First-principles data

We ran GGA-PBE on an Y-for-Sc substitution in tetragonal Ga2 Li1 Sc2 (P4/mbm, No. 127) (1 in 12) and found that its substitutional energy is -0.03 eV. We ran LDA on orthorhombic Ir1 O4 W1 (Cmmm, No. 65) and found that its electronic density of states near the Fermi level (within about 0.2 eV) is 0.274 states/eV per atom. We ran PBE+D3(BJ) on hexagonal Mo1 S4 Ta1 (P6̄m2, No. 187) and found that its electronic density of states near the Fermi level (within about 0.4 eV) is 0.331 states/eV per atom. When a (100) film of HfTiGeSi3 (about 9 Å thick (on the ordered crystal's own axes), with Sn for the outermost Ge) is calculated with GGA-PBEsol, the mean nearest-neighbor separation is 2.566 Å, the thickness d from the bottommost to the topmost atom is 7.466 Å and the minimum distance d_min from a substitution site to any atom in the rest of the slab is 2.764 Å. We ran GGA-PBE on the (100) surface plane of orthorhombic Al1 Ga2 P3 (Cmc2₁, No. 36) (17.5 Å film) and found that its valence band maximum below the vacuum level is 5.42 eV. We ran GGA-PBEsol on the (010) surface plane of orthorhombic C3 Hf1 Nb1 Ta1 (Imm2, No. 44) (11.2 Å film) and found that its electronic density of states near the Fermi level (within about 0.2 eV) is 0.407 states/eV per atom. When neutral In on the Ga site in rhombohedral ordered In₀.₅Ga₀.₅AlO₃ (R3, No. 146) (40-atom cell, from the pure elements) is calculated with GGA-PBEsol, the energy of formation is 0.98 eV. When Ge2SiN4 (P21/m) is calculated with PBE0, the calculated band gap is 4.97 eV. When neutral Ga on the Te site in a sheet of Ga1 Te1 (36-atom cell) is calculated with HSE, the calculated maximum gap around the Fermi energy is 0.963 eV, the calculated occupied-unoccupied gap is 0.161 eV and the maximum site-projected spin moment is 0.157 μ_B. When the (111) surface plane of cubic Au1 Sn2 (Fm3̄m, No. 225) (3.9 Å film) is calculated with r2SCAN+SOC, the electronic density of states near the Fermi level (within about 0.2 eV) is 0.542 states/eV per atom. We ran GGA-PBE on trigonal C1 Ge3 Si4 (P3m1, No. 156) and found that its electronic density of states near the Fermi level (within about 0.4 eV) is 0.118 states/eV per atom and its mixing enthalpy with respect to P63mc SiC and P63mc SiGe is 334.2 meV atom⁻¹. We ran MACE-MPA-0 (machine-learned potential) on the (100) surface plane of orthorhombic Ir1 Ru2 (Immm, No. 71) (9.5 Å film) and found that its surface energy is 2.97 J m⁻².